Formula & System & Functional & Remark & Isotropic ¹⁷O hyperfine coupling a [MHz] & Axial ¹⁷O hyperfine coupling b (A∥ = a + 2b) [MHz] & Quadrupole coupling eQVzz/h of ¹⁷O [MHz] & Net spin on the atom (in its Voronoi cell) [electrons] \\
\hline
ferroelectric orthorhombic hafnia & (C_O + Y_Hf) complex, charge 0, spin 1/2, on the O site with 4 Hf at a mean 2.18 Å, about C1 symmetry, nucleus: O with 3 Hf at 2.04 to 2.14 Å, 2.68 Å from the atom with the most spin & PBEsol on HSE06 geometries & the electron may be partly the host's own & -9.15 & -6.00 & 1.22 & 0.043 \\